Calculated properties

Crystal; Symmetry; Case; Theory; Result
TiNb2Ga2; P4/mbm, no. 127; (100) facet, 13.6 Å film; r2SCAN+SOC; density of states within about 0.2 eV of the Fermi energy 0.890 states/eV per atom
Ba3Cu2O5; Immm, no. 71; -; BEEF-vdW; density of states within about 0.2 eV of the Fermi energy 0.225 states/eV per atom
La4AgAl; P4/mmm, no. 123; (110) facet, 10.9 Å film; r²SCAN; density of states within about 0.2 eV of the Fermi energy 1.191 states/eV per atom
UFeAs2; P4/nmm; (100) surface, 3.9 Å film; PBEsol+SOC; "density of states within about 0.2 eV of the Fermi energy 1.487 states/eV per atom; maximum site-projected spin moment 0.787 μB; maximum on-site orbital magnetic moment (absolute value) 1.012 μB"
La3Pt4Ge2; C2/m, no. 12; (010) facet, 6.5 Å film; GGA-PBEsol; density of states within about 0.2 eV of the Fermi energy 0.847 states/eV per atom
SrPtAs; -; (11-20)-cut slab, about 11 Å thick (on the ordered crystal's own axes), with Na for the outermost Sr; GGA-PBEsol; density of states within about 0.2 eV of the Fermi energy 0.545 states/eV per atom
Hf3Pt2PdZnIn2; Amm2, no. 38; (010) facet, 12.9 Å film; HSE03; density of states within about 0.2 eV of the Fermi energy 0.515 states/eV per atom
In2Te; -; (110)-cut slab, about 12 Å thick; GGA-PBEsol; density of states within about 0.2 eV of the Fermi energy 0.360 states/eV per atom
HfPd2Au; P4/mmm, no. 123; (110) facet, 7.3 Å film; HSE; density of states within about 0.2 eV of the Fermi energy 0.370 states/eV per atom
Y8Ti; -; (100)-cut slab, about 10 Å thick ({110} on the underlying cubic axes); r²SCAN; density of states within about 0.2 eV of the Fermi energy 1.600 states/eV per atom
Y6C2NTe3; C2/m; (010) surface, 11.3 Å film; HSE; density of states within about 0.2 eV of the Fermi energy 0.341 states/eV per atom
Zr2TaSi2; P4/mbm, no. 127; (100) facet, 10.2 Å film; r2SCAN+SOC; density of states within about 0.2 eV of the Fermi energy 0.803 states/eV per atom
Ta4Ga2N; Pbam, no. 55; (100) facet, 3.6 Å film; HSE; density of states within about 0.2 eV of the Fermi energy 0.757 states/eV per atom
MgZn6Ga2; Immm, no. 71; (010) facet, 14.9 Å film; BLYP; density of states within about 0.2 eV of the Fermi energy 0.284 states/eV per atom
Zr2IrP; P2_1/m, no. 11; (001) facet, 21.2 Å film; GGA-PBEsol; density of states within about 0.2 eV of the Fermi energy 0.737 states/eV per atom
Ti2TaIr; P4/mmm, no. 123; (110) facet, 8.7 Å film; r²SCAN; density of states within about 0.2 eV of the Fermi energy 0.854 states/eV per atom